Calculated properties

1. copper substituted for nickel at the Σ11 (113)[11̄0] symmetrical tilt grain boundary in fluorite-structured NiSi₂, on the Ni site under the strongest compression, 1 solute/0.72 nm²: DFT (r2SCAN) (remark: not checked against measurements) segregation energy from a substitutional site in bulk NiSi2 (negative if bound) -0.18 eV